Al3 As4 Ga2 N1 [I$\bar{4}$m2] | DFT (PBEsol) | m$_e$* 0.06 mₑ
Al1 Ga2 N4 Sc1 [P$\bar{4}$2m] | DFT (PBEsol) | m$_e$* 0.27 mₑ
ordered WS$_{1.75}$Se$_{0.25}$ [P3m1], +1% (0001) biaxial strain, out-of-plane dimension fixed | PBE+D3(BJ) (remark: doubtful) | m$_e$* 0.45 mₑ
Al1 Ga3 In4 N8 [P$\bar{4}$] | DFT (PBEsol) | m$_e$* 0.08 mₑ
Mg2GaVP4 [I-4] | r²SCAN+D3(BJ)-ATM (remark: doubtful: the gap is so narrow that the bands may be inverted) | m$_e$* 0.42 mₑ
nitratine (sodium nitrate), P = 2 GPa | DFT (LDA) | m$_e$* 2.48 mₑ
3R-MoSe2 [R3m], +1.5% biaxial strain in the (0001) plane, other dimensions held | rev-vdW-DF2 (remark: doubtful) | m$_e$* 0.77 mₑ [expt.: MoSe2 (P63/mmc): electron mass = 0.8 m_e (monolayer)]
GeSiN2O [P21], +1.2% biaxial strain in the (001) plane | DFT (LDA) | m$_e$* 0.43 mₑ
Ge1 Mg1 O2 [Cmc2$_1$], uniaxially strained by +1.5% along [010] | rev-vdW-DF2 | m$_e$* 0.42 mₑ
K2InGaSe4 [I-42m] | DFT (LDA) | m$_e$* 0.37 mₑ
Al1 Cu1 F1 N1 [P3m1] | WC | m$_e$* 0.48 mₑ
ordered Hf$_{0.75}$Zr$_{0.25}$O$_2$ [I$\bar{4}$2m], uniaxially strained by -2% along [001] | DFT (PBEsol) | m$_e$* 0.76 mₑ
Ag3 As1 Se3 [R3c], -1% (0001) biaxial strain | r²SCAN+D4 | m$_e$* 0.39 mₑ
La1 Lu1 O6 Sc2 [P$\bar{3}$m1] | DFT (LDA) | m$_e$* 0.91 mₑ
Cd1 Cl1 Hg1 P1 [Pmm2], -2.4% (010) biaxial strain | PBEsol+D3 | m$_e$* 0.16 mₑ
Hg2Cd2S3Se [P3m1] | mBJ | m$_e$* 0.16 mₑ
C2 Ga1 V1 [P6$_3$mc] | DFT (r2SCAN) | m$_e$* 0.71 mₑ
Al1 Cd1 S7 Y3 [P6$_3$], -0.75% (0001) biaxial strain | DFT (PBEsol) | m$_e$* 0.55 mₑ
Hg1 S2 Se2 Zn3 [Cm] | DFT (LDA) | m$_e$* 0.07 mₑ
Ge1 O8 Si2 Sn1 [P1], +1% (001) biaxial strain | GLLB-SC | m$_e$* 0.77 mₑ
Ga1 In1 Lu2 O6 [P$\bar{6}$m2] | DFT (r2SCAN) | m$_e$* 0.35 mₑ
ordered Mo$_{0.5}$W$_{0.5}$O$_3$ [P4/mmm] | PW91 (remark: doubtful: the gap is so narrow that the bands may be inverted) | m$_e$* 0.22 mₑ
Ge2 Sb1 Sc1 Te5 [P3m1], -1.5% (0001) biaxial strain | rev-vdW-DF2 (remark: doubtful) | m$_e$* 0.57 mₑ
CdZrO$_3$ (cadmium zirconate) [R3c], +1% (10$\bar{1}$0) biaxial strain, out-of-plane dimension fixed | AM05 | m$_e$* 0.41 mₑ
ordered Ga$_{0.5}$Al$_{0.5}$N [P3m1], +1.5% (0001) biaxial strain | vdW-DF2 | m$_e$* 0.24 mₑ
ordered Si$_{0.875}$Ge$_{0.125}$ [P$\bar{4}$3m], +2.4% (001) biaxial strain, out-of-plane dimension fixed | DFT (PBEsol) (remark: doubtful: the gap is so narrow that the bands may be inverted) | m$_e$* 0.30 mₑ
cubic hafnium dioxide [Fm$\bar{3}$m], P = 9 GPa | DFT (r2SCAN) | m$_e$* 0.83 mₑ
B3 Ga2 P5 [Imm2], uniaxially strained by -1.2% along [001] | DFT (r2SCAN) | m$_e$* 0.36 mₑ
Bi1 H1 S1 [P4/nmm] | revPBE | m$_e$* 0.18 mₑ
Hf1 O8 Si2 Zr1 [I$\bar{4}$m2] | DFT (PBEsol) (remark: doubtful) | m$_e$* 1.88 mₑ
Mg1 S2 Se2 Zn3 [P3m1], +3% [1$\bar{1}$00] uniaxial strain, lateral dimensions fixed | optB88-vdW | m$_e$* 0.15 mₑ
Al2 Bi1 La1 O6 [P4/mmm] | r²SCAN+D3(BJ)-ATM | m$_e$* 0.44 mₑ